Computed values

Compound & Symmetry & Case & Theory & Remark & Result \\
\hline
CdGeS$_2$ & #6 & - & r2SCAN & doubtful & average DOS within approximately ±0.4 eV of the Fermi level 0.063 states/eV per atom \\
TiTa$_2$C$_3$ & #164 & - & PBE & - & average DOS within approximately ±0.4 eV of the Fermi level 0.325 states/eV per atom \\
SnHf$_2$Te$_6$ & #164 & point defect $\mathrm{In_{Sn}}$, sublattice concentration 1/4 & optB88-vdW & - & average DOS within approximately ±0.4 eV of the Fermi level 0.329 states/eV per atom \\
ZnRu$_2$Si & #123 & point defect $\mathrm{Fe_{Ru}}$, 25% Fe doping & LDA & - & average DOS within approximately ±0.4 eV of the Fermi level 0.791 states/eV per atom; degree of spin polarisation around E$_F$ -30.15 %; total spin magnetic moment of the cell 1.474 Bohr magnetons; max. atomic spin moment m$_s$ 1.035 Bohr magnetons \\